Calculated properties

Compound & Space group & Theory & Result \\
\hline
Be3Te2I2 & I-42d & TASK & calculated offset of the lowest direct gap above the band gap from the TASK meta-GGA 0.00 eV \\
TlPaO3 & Pm-3m & r2SCAN & formation energy per atom -2.95 eV/atom \\
Cl|Ge1Si2Ge2|H at −1% strain with 10.5×10¹² electrons per cm² & - & our DFT code (LDA, charged gate) & applied gate voltage -0.370 V; capacitive equivalent thickness 1.59 nm \\
SrCu2 & P6/mmm & PBE & formation energy per atom -0.08 eV/atom \\
LuBiCl6 & R-3 & r2SCAN+rVV10 & total magnetic moment per atom 0.00 μB/atom \\
Se center in Al48N48 at −1% lattice strain & - & VASP (PBEsol, Makov-Payne) & (+/−) transition level depth 0.00101 eV; effective correlation energy U 0.390 eV; Franck-Condon ionization energy 0.662 eV \\
Pb3Mg4TiO12 & Pbca & r2SCAN+rVV10 & volume per atom 11.9 A^3/atom \\
Y2CuO2I3 (001) & P4/nmm & r2SCAN+rVV10 & E_surf 0.13 J m-2 \\